Computed values

* O in P42/mnm, at 8 GPa: HSE06+D3 calculated VBM–CBM gap 2.46 eV
* HgNiPt<sub>4</sub> in P4/mmm: PBEsol (remark: without LO-TO splitting) ω<sub>max</sub>(Γ) 243 1/cm
* CTe2 in R-3c, at 1 GPa: r2SCAN+D3(BJ) calculated VBM–CBM gap 0.83 eV
* In<sub>4</sub>SiS<sub>3</sub> in Cmmm: r2SCAN ρ<sub>calc</sub> 5.509 g/cm3, average nearest-neighbor distance 2.761 Å
* SrPbSn2O6 in P42/mcm: MACE-MPA-0 (machine-learned potential) V/N 13.8 A^3/atom
* Ti<sub>2</sub>ScBa<sub>3</sub>O<sub>9</sub> in P-3m1: MACE-MPA-0 (machine-learned potential) V/N 13.7 A^3/atom
* PdRb<sub>2</sub>H<sub>6</sub> in Fm-3m, (001) plane strained biaxially by -0.5%: MGGAC calculated min. direct gap 4.267 eV
* CeAuOS in Cmme, +1.8% shear strain between [010] and [001]: r2SCAN total magnetic moment per atom 0.24 Bohr magnetons per atom
* Co<sub>2</sub>TiSc in P4/mmm: LDA total magnetic moment per atom 0.00 Bohr magnetons per atom
* NaBaHfNbO6 in F-43m: HSE06@PBE calculated min. direct gap 4.331 eV
* ordered Ba<sub>0.5</sub>Sr<sub>0.5</sub>Zn<sub>2</sub>O<sub>3</sub> in C2/m: PBEsol average Zn-site bond length (6 nearest neighbors) 2.278 Å
* BaCdO2 in P4/nmm: HSE06+BSE reflectance (589 nm) 16.52 %, optical constant n at 589 nm 2.369
* W<sub>2</sub>Sc<sub>2</sub>BC<sub>2</sub> in P1, (001) plane strained biaxially by -0.8%: HSE06 V/N 13.1 A^3/atom
* Ba2ScO4 in I4/mmm: PBEsol formation energy per atom -2.84 eV/atom
* CoNiCu3 in Imm2, at 10 GPa: r2SCAN DOS near E<sub>F</sub> (about ±0.2 eV) 0.512 states/eV per atom, spin polarisation near the Fermi level -37.17 %, largest atomic spin magnetic moment 1.954 μ_B
* InIr<sub>4</sub>Ca<sub>2</sub>Ge<sub>3</sub> in P-4m2, uniaxial [001] strain of -3.6%, laterally clamped: PBEsol strain energy E<sub>s</sub> 15.87 meV/atom, stress along the uniaxial loading direction (positive for tension) -8.194 GPa
* Zr<sub>3</sub>PbBa<sub>2</sub>O<sub>9</sub> in C2, (100) plane strained biaxially by +3.6%: PET-OMat-S+D3(BJ) (machine-learned potential) V/N 15.6 A^3/atom
* Al<sub>4</sub>Ni<sub>2</sub>IrRu in Pmm2: r2SCAN formation energy per atom -0.82 eV/atom
* HgSbAs in P3m1: optB88-vdW (remark: doubtful: it includes the strain energy of another functional's geometry) formation energy per atom -0.05 eV/atom
* W3Ag2Ni in P4/mmm: HSE03 bulk modulus 221 GPa
* Sn<sub>3</sub>Pd<sub>2</sub> in P6<sub>3</sub>/mmc: HSE06 (remark: without LO-TO splitting) ω<sub>max</sub>(Γ) 188 1/cm
* CuAgBa<sub>2</sub>Te<sub>2</sub>F<sub>2</sub> in P-4m2: LDA (remark: doubtful: it includes the strain energy of another functional's geometry) formation energy per atom -1.98 eV/atom
* Ga<sub>4</sub>Fe<sub>5</sub>Mn in P4/mmm: PBEsol formation energy per atom -0.10 eV/atom
* AlInO<sub>3</sub> in R3c, (0001) plane strained biaxially by -0.5%: PBEsol direction-averaged hole mass m<sub>h</sub> (harmonic mean) 2.504 m0, strain energy E<sub>s</sub> 0.740 meV/atom, average in-plane normal stress (+ tensile, − compressive) -2.352 GPa